Simulation summary

PET-OMAD-S (machine-learned potential) predicts that CuTi2Sb3 [P-4m2, no. 115] (shear strain of +3.6% between the [100] and [001] directions) has an energy relative to the unstrained structure of 3.784 meV/atom and a tangential stress of 1.704 GPa.
PET-MAD-S 1.6 (machine-learned potential) predicts that Al3B4N6As [R3m, no. 160] (biaxial ε_∥ = +0.8%, (0001) plane) has an energy relative to the unstrained structure of 1.864 meV/atom and an average in-plane normal stress (+ tensile, − compressive) of 4.083 GPa.